Q: What does hybrid DFT (HSE06) give for double perovskite Ca2InTaO6?
A: The total magnetic moment per atom is 0.00 μB/atom.

Q: What does r2SCAN+U give for Ba2MoO5 (space group Pnma, #62)?
A: The total magnetic moment per atom is 0.00 μB/atom.

Task: estimate the DFT (r2SCAN) result for Sc3Ti4ReN8 (space group Cm, #8).
Answer: total magnetic moment per atom 0.00 μB/atom

Task: estimate the r2SCAN+rVV10 result for HgZnGa3As3Se2 (space group R3m, #160).
Answer: total magnetic moment per atom 0.00 μB/atom

Task: estimate the DFT (r2SCAN) result for CsRbGaAlSe4 (space group C2, #5).
Answer: total magnetic moment per atom 0.00 μB/atom

Q: What does DFT (r2SCAN) give for OsAl2 (space group P6_222, #180)?
A: The total magnetic moment per atom is 0.00 μB/atom.

Task: estimate the BEEF-vdW result for NbCoGa5 (space group P4/mmm, #123).
Answer: total magnetic moment per atom 0.00 μB/atom

Task: estimate the hybrid DFT (HSE06) result for K2PtS (space group Cmcm, #63).
Answer: total magnetic moment per atom 0.00 μB/atom